We ran r2SCAN+rVV10 on the 180-degree domain wall lying in (100) in ferroelectric Pca21 ZrO₂ (with the tetragonal pattern reversed and the polar layers in register, at +1% biaxial strain across the polar axis) and found that its mean Zr bond length in the bulk-like region of a domain is 2.170 angstrom, its mean Zr bond length at the domain wall is 2.181 angstrom and its average Zr bond length at the saddle point of domain-wall motion is 2.171 angstrom.